DFT results

Ga3 Mn1 Ru4 (R3̄m); GGA-PBEsol (remark: not the ground state); lowest zone-center optical phonon frequency (negative if imaginary): 118.3 cm-1